Computed values

Within r²SCAN+rVV10, Ti3Mo13 in C2/m is found to have a modulus of elasticity in shear of 102 GPa and an elastic modulus (E) of 269 GPa.